First-principles data

crystal	space group	system	functional	remark	result
wurtzite GaN	P63mc, no. 186	iron replacing gallium neighboring interstitial nitrogen (Fe_Ga–N_i), charge +1, spin 5/2, about C1 symmetry, nucleus: Ga with 4 N at 1.93 to 1.96 Å, 3.17 Å from the atom with the most spin	r2SCAN on HSE06 geometries	a state with opposed spins is lower; not HSE06's ground state	⁶⁹Ga quadrupolar coupling constant CQ 4.50 MHz; Voronoi spin population of the atom 0.008 electrons
monoclinic Ga2O3	-	zinc replacing gallium neighboring hydrogen at an interstitial site (Zn_Ga–H_i), charge +1, spin 1/2, on the Ga site with 4 O at a mean 1.84 Å, about C1 symmetry, nucleus: Ga with 4 O at 1.81 to 1.86 Å, 3.3 Å from the atom with the most spin	DD-PBE0 on HSE06 geometries	-	⁶⁹Ga quadrupolar coupling constant CQ -25.4 MHz; Voronoi spin population of the atom -0.002 electrons
rutile O2Sn	P42/mnm, no. 136	gallium replacing tin neighboring the oxygen vacancy (GaSn–VO), charge +2, spin 1/2, about Cs symmetry, nucleus: Ga with 5 O at 1.84 to 2.19 Å, part of the defect, 2.19 Å from the atom with the most spin	HSE	-	⁶⁹Ga quadrupolar coupling constant CQ 38.3 MHz; quadrupolar asymmetry parameter ηQ 0.34; Voronoi spin population of the atom -0.008 electrons; s-projected spin magnetization within the atom's PAW sphere -0.002 electrons; p-orbital spin population in the atom's PAW sphere -0.005 electrons; integrated d spin density inside the atomic PAW sphere -0.002 electrons